## Rh4AuMg3 intermetallic (No. 139)
BEEF-vdW results
D(E) averaged from about 0.4 eV below to about 0.4 eV above E_F: 0.769 states/eV per atom

## niobium sulfide (NbS2) (No. 187), sheared by +4.5% between the [11-20] and [1-100] axes
r2SCAN+D3(BJ) results
D(E) averaged from about 0.4 eV below to about 0.4 eV above E_F: 0.676 states/eV per atom
strain energy per atom: 6.996 meV atom⁻¹
shear stress: 2.666 GPa